Au2Bi (Fd-3m) by GGA-PBE → lowest optical phonon at the zone centre (negative if imaginary) 15.70 cm⁻¹
AlInSb2 (P-4m2), ε_[001] = +0.75%, uniaxial by PET-OMAD-S (machine-learned potential) → lowest optical phonon at the zone centre (negative if imaginary) 52.27 cm⁻¹
Au4BN2Cl (P4/mmm) by PET-OMAD-S (machine-learned potential) → lowest optical phonon at the zone centre (negative if imaginary) 25.95 cm⁻¹
paraelectric lithium niobate by GGA-PBEsol → lowest optical phonon at the zone centre (negative if imaginary) -199.1 cm⁻¹, mean electronic relative permittivity 6.400; vs lab value: LiNbO3 (R3c): electronic permittivity = 4.5 (single crystal, at 1060 nm, square of refractive index at 1.06 um)
Mg6S5Se (P3m1) by GGA-PBEsol → lowest optical phonon at the zone centre (negative if imaginary) 37.37 cm⁻¹, mean electronic relative permittivity 4.230, long-wavelength refractive index (mean over directions) 2.057, birefringence (extraordinary less ordinary index) 0.004
TaMo3N4 (R-3m) by PET-OMat-S (machine-learned potential) → lowest optical phonon at the zone centre (negative if imaginary) -32.93 cm⁻¹
Mg4Sn2SiGeO12 (R3) by rigid-ion Morse (force field) → lowest optical phonon at the zone centre (negative if imaginary) 132.5 cm⁻¹
Sc3AlN4 (P4/mmm), -1.2% uniaxial strain along [110] by PET-OMAD-S+D3(BJ) (machine-learned potential) → lowest optical phonon at the zone centre (negative if imaginary) 132.5 cm⁻¹
CoNi3 (R-3m) by MEAM (force field) → lowest optical phonon at the zone centre (negative if imaginary) 111.1 cm⁻¹
LaRhGa3 (I4mm) by PET-OMat-S (machine-learned potential) → lowest optical phonon at the zone centre (negative if imaginary) 53.82 cm⁻¹
V2NbMoO8 (Cmmm) by PET-OMat-S (machine-learned potential) (remark: doubtful: it relaxed to a cell whose proportions differ from the given one's by over 8%) → lowest optical phonon at the zone centre (negative if imaginary) -688.9 cm⁻¹
zinc-blende boron nitride, under uniaxial strain of +3% in the [111] direction, other dimensions fixed by GFN1-xTB (tight binding) → lowest optical phonon at the zone centre (negative if imaginary) 924.4 cm⁻¹
2H-tantalum disulfide by vdW-DF-C09 → lowest optical phonon at the zone centre (negative if imaginary) 24.34 cm⁻¹
Cu4ICl3 (P-43m) by GFN1-xTB (tight binding) → lowest optical phonon at the zone centre (negative if imaginary) 62.93 cm⁻¹
bismuth monobromide (C2/m) by DFT-LDA → lowest optical phonon at the zone centre (negative if imaginary) 25.71 cm⁻¹
Ga3PAsSb (Cm) by PET-OMat-S (machine-learned potential) → lowest optical phonon at the zone centre (negative if imaginary) 64.49 cm⁻¹
Mg2GeSiN4 (P2_1) by PET-OMat-S (machine-learned potential) → lowest optical phonon at the zone centre (negative if imaginary) 183.4 cm⁻¹
cadmium chromate (I4_1/amd) by GGA-PBEsol → lowest optical phonon at the zone centre (negative if imaginary) 28.90 cm⁻¹, mean electronic relative permittivity 4.642, long-wavelength refractive index (mean over directions) 2.155, birefringence (extraordinary less ordinary index) 0.045
CuCoP (P-62m) by SevenNet-l3i5 (machine-learned potential) (remark: doubtful: it relaxed to a cell whose proportions differ from the given one's by over 8%) → lowest optical phonon at the zone centre (negative if imaginary) -146.4 cm⁻¹
BaCaHf2O6 (Amm2) by r²SCAN → lowest optical phonon at the zone centre (negative if imaginary) -85.34 cm⁻¹, mean electronic relative permittivity 4.148, long-wavelength refractive index (mean over directions) 2.037
CdZnSeTe (P3m1), +0.8% uniaxial strain along [11-20] by PET-OMAD-S (machine-learned potential) → lowest optical phonon at the zone centre (negative if imaginary) 35.63 cm⁻¹
BeMgO2 (P3m1) by SevenNet-0 (machine-learned potential) → lowest optical phonon at the zone centre (negative if imaginary) 210.2 cm⁻¹
PbGeC2 (P-4m2), ε_[110] = -2%, uniaxial by GGA-PBEsol → lowest optical phonon at the zone centre (negative if imaginary) 133.3 cm⁻¹
GaBAsSb (R3m) by MACE-MPA-0 (machine-learned potential) → lowest optical phonon at the zone centre (negative if imaginary) 45.59 cm⁻¹
AlB2-type ZrB2 (P6/mmm), +3.6% uniaxial strain along [11-20], other dimensions held by PET-OMat-S (machine-learned potential) → lowest optical phonon at the zone centre (negative if imaginary) 416.1 cm⁻¹
ReSTe (R3m) by optB88-vdW → lowest optical phonon at the zone centre (negative if imaginary) 112.1 cm⁻¹
K5NaTe3 (P-62m) by SevenNet-0 (machine-learned potential) → lowest optical phonon at the zone centre (negative if imaginary) 28.33 cm⁻¹
CeCuSiH (P-3m1) by GGA-PBE → lowest optical phonon at the zone centre (negative if imaginary) 107.3 cm⁻¹
Zn4SeTe3 (Pm) by GGA-PBEsol → lowest optical phonon at the zone centre (negative if imaginary) 40.65 cm⁻¹
TiSiN2O (Cc) by MACE-MPA-0 (machine-learned potential) → lowest optical phonon at the zone centre (negative if imaginary) 101.8 cm⁻¹
MoNiSi (F-43m) by SevenNet-l3i5 (machine-learned potential) → lowest optical phonon at the zone centre (negative if imaginary) 231.9 cm⁻¹
CdZnPF (P-6m2) by PET-MAD-S 1.6 (machine-learned potential) → lowest optical phonon at the zone centre (negative if imaginary) 56.09 cm⁻¹